DFT results

amorphous SiO<sub>2</sub> bearing 4.1 OH groups per square nanometer, Si atom (in Cl4HOSi2; bonded to 3 Cl and Si) of the adsorbed product of the step O-Si(SiCl3)Cl2* + H2O → O-Si(SiCl3)Cl(OH)* + HCl (earlier: Si2Cl6 binds at O-H and loses Cl as HCl; SiCl3 = trichlorosilyl), adsorbate coverage of 0.69 per nm² by r2SCAN+rVV10 (remark: one small patch, and a learned potential made the glass; the surface is metastable, as it has a lower form; the product may have lower forms) -> shortest bond length Si-Cl 2.03 Å, longest bond length Si-Cl 2.07 Å, bond length Si-Si 2.33 Å, height above the adsorbate-free surface's top heavy atom 1.2 Å
hydroxylated m-HfO<sub>2</sub>(-111) slab with 2.3 singly coordinated and 2.3 bridge-bonded OH groups per nm² of surface, Si atom (in Cl5Si2; bonded to 2 Cl and Si, and to O of the surface) of reacted Si2Cl6 (split into Cl5Si2 (on Hf and O) and Cl (on Hf)), adsorbate coverage of 0.76 per nm² by r2SCAN+rVV10 (remark: other products may be lower) -> shortest bond length Si-Cl 2.04 Å, longest bond length Si-Cl 2.07 Å, bond length Si-Si 2.33 Å, bond length Si-O (to the surface) 1.62 Å, height above the adsorbate-free surface's top heavy atom 1.0 Å
Ir(111), with a quarter layer of O in fcc hollows (2×2), Si atom (bonded to 3 Cl and Si; one of 2 alike) of intact adsorbed Si2Cl6, coverage 0.98 per nm² by r2SCAN+rVV10 (remark: at best metastable, as a reacted form is lower) -> shortest bond length Si-Cl 2.03 Å, longest bond length Si-Cl 2.04 Å, bond length Si-Si 2.37 Å, height above the adsorbate-free surface's top heavy atom 3.0 Å
pristine CoSi<sub>2</sub>(111) terminated by a complete Si–Co–Si triple layer, Si atom (in Cl5Si2; bonded to 3 Cl and Si) of reacted Si2Cl6 (split into Cl5Si2 (on Co) and Cl (on Co and Si)), adsorbate coverage of 0.91 per nm² by r2SCAN+rVV10 (remark: other products may be lower) -> shortest bond length Si-Cl 2.04 Å, longest bond length Si-Cl 2.06 Å, bond length Si-Si 2.41 Å, height above the adsorbate-free surface's top heavy atom 3.4 Å
bare amorphous InGaZnO4, Si atom (in Cl5Si2; bonded to 3 Cl and Si) of reacted Si2Cl6 (split into Cl5Si2 (on O and Zn) and Cl (on Ga)), coverage 0.86 per nm² by r2SCAN+rVV10 (remark: one small patch, and a learned potential made the glass; other products may be lower) -> shortest bond length Si-Cl 2.02 Å, longest bond length Si-Cl 2.14 Å, bond length Si-Si 2.37 Å, height above the adsorbate-free surface's top heavy atom 1.4 Å
(0001) surface of β-Si<sub>3</sub>N<sub>4</sub> with NH<sub>2</sub> and NH coverages of 6.0 and 6.0 nm⁻², Si atom (in Cl5Si2; bonded to 2 Cl and Si, and to N of the surface) of the adsorbed product of the step N-H* + Si2Cl6 → N-Si(SiCl3)Cl2* + HCl (SiCl3 = trichlorosilyl), adsorbate coverage of 0.67 per nm² by r2SCAN+rVV10 (remark: the product may have lower forms) -> shortest bond length Si-Cl 2.06 Å, longest bond length Si-Cl 2.07 Å, bond length Si-Si 2.34 Å, bond length Si-N (to the surface) 1.67 Å, height above the adsorbate-free surface's top heavy atom 1.6 Å